| Crystal | Symmetry | Case | Theory | Remark | Result |
|---|---|---|---|---|---|
| monoclinic tungsten diarsenide (100) surface | C2/m, no. 12 | 16.0 Å thick film | DFT (PBE) | - | density of states within about 0.2 eV of the Fermi level 0.590 states/eV per atom |
| hexagonal CoCu | P-6m2, no. 187 | - | DFT-LDA | - | density of states within about 0.2 eV of the Fermi level 1.158 states/eV per atom; mean Fermi velocity 2.826 10⁵ m/s; spin polarisation near the Fermi level -64.04 %; largest spin moment on one atom 1.416 μB |
| orthorhombic TaWGe2Si2 (010) surface | Amm2, no. 38 | 7.0 Å thick film | DFT (PBE) | - | density of states within about 0.2 eV of the Fermi level 0.671 states/eV per atom |
| B33 ZrNi (010) surface | Cmcm, no. 63 | 10.0 Å thick film | DFT-LDA | - | density of states within about 0.2 eV of the Fermi level 0.935 states/eV per atom |
| bcc potassium (111) surface | - | 10.6 Å thick film | DFT (PBE) | - | density of states within about 0.2 eV of the Fermi level 0.985 states/eV per atom |
| cubic NbRu2Ti (110) surface | Fm-3m, no. 225 | 4.4 Å thick film | r2SCAN meta-GGA | doubtful | density of states within about 0.2 eV of the Fermi level 0.785 states/eV per atom |
| Fe3Ge | - | (111) film, about 8 Å thick, with Pt for the outermost Fe | DFT (PBE) | - | density of states within about 0.2 eV of the Fermi level 0.651 states/eV per atom; spin polarisation near the Fermi level -70.21 %; largest spin moment on one atom 2.286 μB |
| MnFe3B2 | Fmm2 | (110) surface, 3.5 Å film | DFT-LDA | - | density of states within about 0.2 eV of the Fermi level 1.029 states/eV per atom; spin polarisation near the Fermi level -12.50 %; largest spin moment on one atom 2.214 μB |
| PtNiSi | I-4m2 | (100) surface, 7.8 Å film | DFT (PBE) | - | density of states within about 0.2 eV of the Fermi level 0.519 states/eV per atom |
| fluorite-type cobalt disilicide | Fm-3m, no. 225 | - | WC | - | density of states within about 0.2 eV of the Fermi level 0.339 states/eV per atom; mean Fermi velocity 7.523 10⁵ m/s |
| ScAg | - | (110) surface slab, approx. thickness 7 Å, Lu instead of the outermost Sc | DFT (PBEsol) | - | density of states within about 0.2 eV of the Fermi level 0.925 states/eV per atom |
| Nb2VSi6 | C222 | (001) surface, 19.5 Å film | r2SCAN meta-GGA | - | density of states within about 0.2 eV of the Fermi level 0.573 states/eV per atom |